Calculated properties

crystal  symmetry  system  theory  remark  result
gas-phase reaction CuCl + SiH3 → Cu + SiH3Cl  -  -  transition-state theory with Eckart tunneling on PW6B95-D3(BJ)//ωB97X-D3(BJ)  not checked against measurements; in ωB97M-V at 300 °C it's limited by collisions, so only an upper bound; overstated, as the saddle lies below the reactants  log10 of the bimolecular rate constant in cm³/(molecule·s) at 100 °C (high-pressure limit) -9.3; log10 of the bimolecular rate constant in cm³/(molecule·s) at 200 °C (high-pressure limit) -9.3; log10 of the bimolecular rate constant in cm³/(molecule·s) at 300 °C (high-pressure limit) -9.3; log10 of the bimolecular rate constant in cm³/(molecule·s) at 400 °C (high-pressure limit) -9.2
gallium–lead neutral-atom pair in isolation  -  lowest electronic state found, head-on collision, vs. center-of-mass energy  scalar-relativistic PBE0  not checked against measurements  minimum approach distance at an energy of 300 eV 0.928 Å; minimum approach distance at an energy of 1000 eV 0.685 Å; minimum approach distance at an energy of 3000 eV 0.504 Å
surface reaction Ru(OH)(ads) + H(ads) → Ru(ads) + H2O(ads) on Ru(10-11)  -  -  harmonic transition-state theory on optB88-vdW//rev-vdW-DF2  the same calculation in rev-vdW-DF2 missed its lab check on barriers; the saddle is only one stage's, and another may be higher; DFT didn't follow the whole path  log₁₀(k_1/s⁻¹), forward step, per site with θ = 1 for each adsorbed reactant, T = 200 °C -2.1; log₁₀(k_1/s⁻¹), forward step, per site with θ = 1 for each adsorbed reactant, T = 300 °C 0.5; log₁₀(k_1/s⁻¹), forward step, per site with θ = 1 for each adsorbed reactant, T = 400 °C 2.3; log10 of the backward rate constant in site⁻¹ s⁻¹ at 300 °C and unit coverages 9.7
the aqueous reaction HCl + Si(OH)3(OB(OH)2) → BCl(OH)2 + Si(OH)4  -  undissociated molecules at 1 mol/L in pure water, no explicit solvent  ωB97M-V/C-PCM//B3LYP-D4  checked against only a few measurements  G(products) − G(reactants) at 25 °C 31.0 kJ mol⁻¹
the aqueous cleavage of the Ge-Sn bond of GeH3-SnH3 (a cluster model of GeSn) by HF  -  3 further explicit waters, etchant at 1 mol/L, an alternative to the lowest path found, direct path with no adduct  LC-ωPBE-D3(BJ)/SMD//B3LYP-D4  this method missed its lab check; rough, as a constrained structure stands in for a saddle  ΔG‡ at 25 °C (maximum rise in G from the reactants or any prior minimum) 167.0 kJ mol⁻¹
trigonal LiNbO3  -  point defect Mg_Nb  HSE06  -  d_min(Mg–O), q = +2 1.87 Å; Δr(Mg) from the lattice site, q = +2 0.80 Å; d_min(Mg–O), q = +1 1.91 Å; Δr(Mg) from the lattice site, q = +1 0.60 Å; d_min(Mg–O), q = -3 2.04 Å; Δr(Mg) from the lattice site, q = -3 0.07 Å
the reaction Mo(HCl)NCl4* → MoNCl4* + HCl* on Mo/N-terminated β-Mo2N(001)  -  -  RPBE//rev-vdW-DF2  this method puts whole depositions too far uphill  surface reaction energy ΔE, each adsorbate in its own cell -0.81 eV
amorphous mixed oxide of indium, gallium and zinc in the atomic proportions 4:2:3  -  O atom (bonded to 1 In, 1 Ga and 2 Zn; 3.74 Å from the defect) at interstitial H (charge -1; as a hydroxyl; nearest metals Zn at 2.6 Å, In at 2.6 Å, In at 2.7 Å, Ga at 2.8 Å and Ga at 3.1 Å)  LAK on r²SCAN geometries  such values missed their lab check; a learned potential made the glass; it may ionize in a larger cell; metals trap two of the electrons, and in HSE06 such forms are almost never as stable as charge +1  nuclear quadrupole coupling constant C_Q of ¹⁷O -1.44 MHz
gas-phase dissociative ionization e⁻ + LaCl3(NCMe) → LaCl2(NCMe)⁺ + Cl + 2 e⁻  -  NCMe: acetonitrile  PBE0-D3(BJ)//ωB97X-D3(BJ)  not checked against measurements  E_th (thermochemical, 0 K) 10.35 eV
Σ5 (740)/(810)[001] asymmetric tilt grain boundary in diamond-cubic Si  -  -  r²SCAN  not checked against measurements  W_sep 2.85 J m⁻²
hydroxylated monoclinic ZrO2(-111) with 4.5 bridging OH nm⁻²  -  reaction O-H* + HfCpCl3 → O-HfCl3* + CpH (HfCpCl3 = trichloro(cyclopentadienyl)hafnium), 1.33 nm² surface unit cell  r²SCAN+rVV10  -  ΔZPE‡ relative to the separated reactants -0.14 eV
MgO  Fm-3m  interstitial O, charge +1, spin 1/2, about C2h symmetry, nucleus: Mg with 6 O at 1.97 to 2.12 Å, 2.12 Å from the atom with the most spin, mean of 2 alike  PBEsol on HSE06 geometries  the isotropic part lacks core polarization  A_iso(²⁵Mg) 0.15 MHz; b(²⁵Mg) = (A∥ − a)/2 -0.41 MHz
zinc blende AlN doped with 27.1% Sc on the cation sites  -  zero pressure, one Al35Sc13N48 SQS  r²SCAN+rVV10  -  Bader charge of Al (average) 2.48 e; Bader charge of Sc (average) 1.86 e; Bader charge of N (average) -2.32 e
gas-phase reaction HiPr-amd → CH3CH(CH3)NHC(CH3)N + CH3CHCH3  -  HiPr-amd: N,N'-diisopropylacetamidine  r²SCAN-D4//PBE0-D3(BJ)  not checked against measurements  ΔH_r(T = 298 K) 285.9 kJ mol⁻¹
B at the Rh(111)/bcc Ta(110) coincidence interface  -  interfacial solute density of one atom per 0.75 nm², 6:5 surface cells in coincidence at 19.5°, tantalum layer strained by -0.4% and -2.4%  r²SCAN  not checked against measurements; an idealized interface, with no sites tried inside the Ta; the host has moments that may be an artifact; the conductor would break within itself first  E_seg^FS, interstitial solute from bulk Rh to the Rh fracture surface (negative = bound) -0.33 eV
B-Nb2O5  C2/c  interstitial Al  HSE06  this charge state isn't settled  d_min(Al–O), q = +3 1.86 Å; d_min(Al–O), q = +2 1.85 Å
gaseous SiCl2Br2  -  name: dibromodichlorosilane  PBE0-D3(BJ)//ωB97X-D3(BJ)  -  vertical IE 10.61 eV; adiabatic ionization energy (AIE) 10.29 eV
oxygen–yttrium neutral-atom pair in isolation  -  lowest electronic state found, head-on collision, vs. center-of-mass energy  scalar-relativistic LDA  not checked against measurements  minimum approach distance at an energy of 1000 eV 0.4292 Å; minimum approach distance at an energy of 3000 eV 0.2792 Å
Ge (Fd-3m) with As on 1.85% of the Ge sites (8.1×10²⁰ cm⁻³)  -  periodic array of neutral dopants, at the undoped r2SCAN lattice, no spin-orbit coupling, conduction band edge taken at L  HSE06 on r²SCAN geometries  not checked against measurements; the band edge that is followed isn't the host's outermost in this method  calculated undoped host band gap 0.752 eV
copper–indium neutral-atom pair in isolation  -  lowest-lying electronic state obtained  scalar-relativistic r²SCAN  -  energy of the highest occupied orbital at an internuclear distance of 0.3 Å -1.77 eV; energy of the highest occupied orbital at an internuclear distance of 0.35 Å -6.11 eV; energy of the highest occupied orbital at an internuclear distance of 0.4 Å -6.92 eV; energy of the highest occupied orbital at an internuclear distance of 0.45 Å -6.33 eV; energy of the highest occupied orbital at an internuclear distance of 0.5 Å -5.83 eV; energy of the highest occupied orbital at an internuclear distance of 0.6 Å -5.15 eV
the product complex of the gas-phase ligand exchange Pt(acac)2 + SiH2Cl2 → Pt(acac)Cl + SiH2ClOC(CH3)(CHC(CH3)(O))  -  singlet; acac: acetylacetonate  r²SCAN-D4//ωB97X-D3(BJ)  not checked against measurements  relative enthalpy ΔH at 298 K (isolated reactants taken as zero) -21.6 kJ mol⁻¹
gas-phase ion-pair formation e⁻ + IrMeF → IrF⁻ + CH3⁺ + e⁻  -  -  ωB97M-V//ωB97X-D3(BJ)  not checked against measurements; a ground state's spin is unsure  E_th (thermochemical, 0 K) 10.88 eV
(101) face of α-cristobalite (SiO2) bearing 4.9 single silanols (≡Si–OH) per square nanometre  -  reaction O-AlMe(OiPr)* + NH2 → O-Al(OiPr)(CH2)* + NH3 (hydrogen abstraction by a radical; following O-H* + AlMe2(OiPr) → O-AlMe(OiPr)* + CH4; the grafted Al is bonded to one O and one OH of the surface), 1.63 nm² surface cell  r²SCAN+rVV10  -  slab HOMO energy vs. vacuum after reaction (any gas-phase product removed) -5.84 eV; E_LUMO − E_vac of the slab after reaction, with any gaseous byproduct removed -2.70 eV; Δμ_z per cell (z outward, surface after the step minus surface before, any gaseous product removed) 0.01 e Å
clean (0001) face of Al2O3 in the alpha phase  -  C atom (bonded to 3 H and S) of intact adsorbed MeSH, surface coverage 0.73 nm⁻²  HSE06 ΔSCF on r²SCAN+rVV10 geometries  not checked against measurements  core-level C 1s binding-energy shift (relative to C bonded to 3 H and S in gaseous MeSH) -0.19 eV